First-principles data

rhombohedral Cl6In2KY (space group #146), Sr_Y defect, 1 in 4 by MS1 (remark: doubtful: it includes the strain energy of another functional's geometry) => ΔE_sub 1.63 eV
Mg3CdSn2O8 (space group C2/m), neutral Sn vacancy, 28-atom cell, from the pure elements by AM05 (remark: doubtful: it includes the strain energy of another functional's geometry) => formation enthalpy 10.33 eV